Calculated properties

| crystal | case | functional | remark | result |
|---|---|---|---|---|
| surface-fluorinated bixbyite In2O3(111) (3.4 F_br/nm²) | surface In atom (bonded to 3 O and 3 F; 1.5 Å below the surface's top heavy atom) | HSE06 ΔSCF on r2SCAN+rVV10 geometries | its lab check passed, but had no case like this; its calibration, in a metal, may not carry over | core-level In 3d5/2 binding energy (from the vacuum level, calibrated to one measured line) 450.81 eV |
| amorphous InGaZnO4 surface at a coverage of 6.9 OH per nm² | In atom (in C5H8InO3; bonded to 3 O, and to 2 O of the surface) of the adsorbed product of the step O-In(acac)2* + H2O → O-In(OH)(acac)* + Hacac (earlier: In(acac)3 binds at O-H and loses acac as Hacac), adsorption density 0.86 nm⁻² | PBEsol ΔSCF on r2SCAN+rVV10 geometries | its lab check passed, but had no case like this; one small patch, and a learned potential made the glass; the surface is metastable, as it has a lower form; its calibration, in a metal, may not carry over; the product may have lower forms | core-level In 3d5/2 binding energy (from the vacuum level of the adsorbate-free surface, calibrated to one measured line) 449.51 eV |